ωB97M-V/SMD//B3LYP-D4 predicts that the reaction of HCl with Al(OH)F(H2O)–OAl(OH)2(H2O) (model compound for Al2O3) that cleaves the Al–O linkage in aqueous solution (pathway with the new ligand coordinating to the metal first, 3 additional explicit waters, preformed etchant complex at 1 mol/L) (remark: this method missed its lab check; the metal has fewer neighbors than in many solids, so may react far more easily than its film; the metal may hold too few waters; ωB97M-V's barriers on metals are below measured ones; forms with a further bridge, which can be much lower, were left out) has a gas-phase electronic term ΔE‡_gas of the Gibbs energy of activation at 25 °C of 67.5 kJ mol⁻¹, a continuum solvation component of the Gibbs free energy barrier at 25 °C of 6.0 kJ mol⁻¹, a zero-point correction to the Gibbs free energy barrier at 25 °C of -0.7 kJ mol⁻¹, a ΔH‡_thermal (25 °C, excl. ZPE) of -2.0 kJ mol⁻¹ and a −TΔ‡S (25 °C) of 3.3 kJ mol⁻¹.
ωB97M-V/SMD//B3LYP-D4 predicts that the aqueous cleavage of the Si-N bond of SiF3-N(SiH3)2 (a cluster model of silicon nitride) by water (helped by NH4⁺) (3 further explicit waters, etchant at 1 mol/L, associative path) (remark: this method missed its lab check; ωB97M-V's Si-N barriers are far below those from measured etch rates) has a gas-phase electronic term ΔE‡_gas of the Gibbs energy of activation at 25 °C of 16.5 kJ mol⁻¹, a continuum solvation component of the Gibbs free energy barrier at 25 °C of -47.9 kJ mol⁻¹, a zero-point correction to the Gibbs free energy barrier at 25 °C of 7.0 kJ mol⁻¹, a ΔH‡_thermal (25 °C, excl. ZPE) of -6.1 kJ mol⁻¹ and a −TΔ‡S (25 °C) of 70.4 kJ mol⁻¹.
ωB97M-V/SMD//B3LYP-D4 gives the aqueous cleavage of the Si-O bond of Si(OH)F2-OSiH3 (a cluster model of SiO2) by water (helped by H2PO4⁻) (3 further explicit waters, etchant at 1 mol/L, associative path) (remark: this method missed its lab check) a gas-phase electronic term ΔE‡_gas of the Gibbs energy of activation at 25 °C of -95.7 kJ mol⁻¹, a continuum solvation component of the Gibbs free energy barrier at 25 °C of 69.3 kJ mol⁻¹, a zero-point correction to the Gibbs free energy barrier at 25 °C of 6.1 kJ mol⁻¹, a ΔH‡_thermal (25 °C, excl. ZPE) of -2.1 kJ mol⁻¹ and a −TΔ‡S (25 °C) of 58.0 kJ mol⁻¹.
ωB97M-V/SMD//B3LYP-D4 predicts that aqueous-phase scission of the germanium–tin bond in GeF3-SnH3 (a molecular model for GeSn) by the OH⁻ ion (plus 3 explicit H2O, etchant conc. 1 M, proceeding associatively) (remark: this method missed its lab check) has a gas-phase electronic term ΔE‡_gas of the Gibbs energy of activation at 25 °C of 100.8 kJ mol⁻¹, a continuum solvation component of the Gibbs free energy barrier at 25 °C of 3.3 kJ mol⁻¹, a zero-point correction to the Gibbs free energy barrier at 25 °C of -5.1 kJ mol⁻¹, a ΔH‡_thermal (25 °C, excl. ZPE) of -4.8 kJ mol⁻¹ and a −TΔ‡S (25 °C) of 9.7 kJ mol⁻¹.
ωB97M-V/SMD//B3LYP-D4 predicts that the aqueous oxidation of the Si-Si bond of SiH(SiH3)2-SiH3 (a cluster model of silicon) by H2O2 with F⁻ (3 extra explicit H2O, preassociated etchant at 1 mol/L, multistep oxidation) (remark: this method missed its lab check) has a gas-phase electronic term ΔE‡_gas of the Gibbs energy of activation at 25 °C of -15.4 kJ mol⁻¹, a continuum solvation component of the Gibbs free energy barrier at 25 °C of 73.1 kJ mol⁻¹, a zero-point correction to the Gibbs free energy barrier at 25 °C of -2.2 kJ mol⁻¹, a ΔH‡_thermal (25 °C, excl. ZPE) of 0.9 kJ mol⁻¹ and a −TΔ‡S (25 °C) of 50.9 kJ mol⁻¹.
ωB97M-V/SMD//B3LYP-D4 gives the aqueous cleavage of the Ge-S bond of Ge(OH)3-SGeH3 (a cluster model of sulfur-passivated germanium) by HF (plus 3 explicit H2O, etchant conc. 1 M, proceeding associatively) (remark: this method missed its lab check; a lower path may exist) a gas-phase electronic term ΔE‡_gas of the Gibbs energy of activation at 25 °C of 33.9 kJ mol⁻¹, a continuum solvation component of the Gibbs free energy barrier at 25 °C of 6.0 kJ mol⁻¹, a zero-point correction to the Gibbs free energy barrier at 25 °C of -6.2 kJ mol⁻¹, a ΔH‡_thermal (25 °C, excl. ZPE) of 3.7 kJ mol⁻¹ and a −TΔ‡S (25 °C) of 42.5 kJ mol⁻¹.
ωB97M-V/SMD//B3LYP-D4 predicts that the splitting of the silicon model compound Si(SiH3)(OH)2-SiH3 at the Si-Si bond by H3PO4 in water (1 M etchant, +3 explicit H2O, direct reaction, no adduct formed) (remark: this method missed its lab check) has a gas-phase electronic term ΔE‡_gas of the Gibbs energy of activation at 25 °C of -25.7 kJ mol⁻¹, a continuum solvation component of the Gibbs free energy barrier at 25 °C of 53.3 kJ mol⁻¹, a zero-point correction to the Gibbs free energy barrier at 25 °C of 5.0 kJ mol⁻¹, a ΔH‡_thermal (25 °C, excl. ZPE) of -5.1 kJ mol⁻¹ and a −TΔ‡S (25 °C) of 64.6 kJ mol⁻¹.
ωB97M-V/SMD//B3LYP-D4 gives the cleavage of the Ge-H bond in GeH(GeH3)(OH)-H (Ge cluster model) by aqueous HF2⁻ (1 M etchant, +3 explicit H2O, direct reaction, no adduct formed) (remark: this method missed its lab check; ωB97M-V's barriers for Ge and SiGe are far above those from measured etch rates) a gas-phase electronic term ΔE‡_gas of the Gibbs energy of activation at 25 °C of 9.5 kJ mol⁻¹, a continuum solvation component of the Gibbs free energy barrier at 25 °C of 51.0 kJ mol⁻¹, a zero-point correction to the Gibbs free energy barrier at 25 °C of 3.1 kJ mol⁻¹, a ΔH‡_thermal (25 °C, excl. ZPE) of -0.1 kJ mol⁻¹ and a −TΔ‡S (25 °C) of 54.0 kJ mol⁻¹.
ωB97M-V/SMD//B3LYP-D4 gives the aqueous oxidation of the Si-H bond of Si-H at a corner of a ten-atom cage cut from silicon and capped with H, as on a (111) face (a cluster model of silicon) by H2O2 (3 further explicit waters, etchant at 1 mol/L, multistep oxidation) (remark: this method missed its lab check) a gas-phase electronic term ΔE‡_gas of the Gibbs energy of activation at 25 °C of 64.7 kJ mol⁻¹, a continuum solvation component of the Gibbs free energy barrier at 25 °C of 32.9 kJ mol⁻¹, a zero-point correction to the Gibbs free energy barrier at 25 °C of -4.8 kJ mol⁻¹, a ΔH‡_thermal (25 °C, excl. ZPE) of 1.7 kJ mol⁻¹ and a −TΔ‡S (25 °C) of 51.0 kJ mol⁻¹.
ωB97M-V/SMD//B3LYP-D4 predicts that the aqueous cleavage of the In-O bond of In(OH)2(H2O)-OZn(OH)(H2O)2 (a cluster model of an oxide of In, Ga, Zn or Sn, such as IGZO or ITO) by H3PO4 (3 additional explicit H₂O, etchant at 1 mol L⁻¹, path starting with binding of the new group at the metal center) (remark: this method missed its lab check; the metal has fewer neighbors than in many solids, so may react far more easily than its film; the metal may hold too few waters; ωB97M-V's barriers on metals are below measured ones; forms with a further bridge, which can be much lower, were left out) has a gas-phase electronic term ΔE‡_gas of the Gibbs energy of activation at 25 °C of 153.3 kJ mol⁻¹, a continuum solvation component of the Gibbs free energy barrier at 25 °C of -118.8 kJ mol⁻¹, a zero-point correction to the Gibbs free energy barrier at 25 °C of -8.6 kJ mol⁻¹, a ΔH‡_thermal (25 °C, excl. ZPE) of -0.2 kJ mol⁻¹ and a −TΔ‡S (25 °C) of 0.0 kJ mol⁻¹.
ωB97M-V/SMD//B3LYP-D4 predicts that Si–H bond cleavage by H2O in the SiH(GeH3)2–H cluster model of SiGe in aqueous solution (neat H₂O, direct path not via an adduct, 3 added explicit H₂O) (remark: this method missed its lab check) has a gas-phase electronic term ΔE‡_gas of the Gibbs energy of activation at 25 °C of 126.2 kJ mol⁻¹, a continuum solvation component of the Gibbs free energy barrier at 25 °C of -34.5 kJ mol⁻¹, a zero-point correction to the Gibbs free energy barrier at 25 °C of -5.4 kJ mol⁻¹, a ΔH‡_thermal (25 °C, excl. ZPE) of -3.0 kJ mol⁻¹ and a −TΔ‡S (25 °C) of 49.5 kJ mol⁻¹.
ωB97M-V/SMD//B3LYP-D4 gives the reaction of H3PO4 with VO(OH)2–OVO(OH)2 (model compound for V2O5) that cleaves the V–O linkage in aqueous solution (3 additional explicit H₂O, etchant at 1 mol L⁻¹, path starting with binding of the new group at the metal center) (remark: this method missed its lab check; the metal has fewer neighbors than in many solids, so may react far more easily than its film; the metal may hold too few waters; ωB97M-V's barriers on metals are below measured ones; forms with a further bridge, which can be much lower, were left out) a gas-phase electronic term ΔE‡_gas of the Gibbs energy of activation at 25 °C of -105.8 kJ mol⁻¹, a continuum solvation component of the Gibbs free energy barrier at 25 °C of 76.5 kJ mol⁻¹, a zero-point correction to the Gibbs free energy barrier at 25 °C of 13.3 kJ mol⁻¹, a ΔH‡_thermal (25 °C, excl. ZPE) of -5.2 kJ mol⁻¹ and a −TΔ‡S (25 °C) of 70.4 kJ mol⁻¹.